When an ordered substitutional alloy with C occupying 1/8 of the Al sites in AlN [P6_3mc] (wurtzite-type Al7CN8, charge-neutral Cm cell, (10-10)[-12-10] shear with the remaining stresses relaxed to zero) is calculated with r²SCAN (remark: the cell distorts with no load, and only one orientation of that was followed), the bond distance r_Al–N (bond with the largest elongation, shear strain 17.5%) is 2.079 Å, the bond distance r_Al–N (bond with the largest elongation, shear strain 19%) is 2.094 Å, the bond distance r_Al–N (bond with the largest elongation, shear strain 21%) is 2.121 Å and the bond distance r_Al–N (bond with the largest elongation, shear strain 24.5%) is 2.244 Å.